[DFT (PBE)] HfTi3CN (space group Amm2, #38), ε = -3% along [100], all other strain components zero: computed bandgap = 0.0 eV